DFT results

At the r2SCAN meta-GGA level, monoclinic Sc4Cr2Al3C3 (space group No. 15) shows a nearest-neighbour Cr–C distance of 1.99 angstrom, a nearest-neighbour Sc–C distance of 2.24 angstrom and a NN Al–Al separation of 2.64 angstrom.

According to r2SCAN meta-GGA, trigonal MgPd3In2 (space group No. 164) has an optical dielectric constant (real part, 633 nm) of -7.3 and an imaginary dielectric function ε2(633 nm) of 3.0.